Calculated properties

Crystal & Case & Theory & IP [eV] \\
\hline
Sn2HfS6 & two-dimensional crystal & LDA & 6.80 \\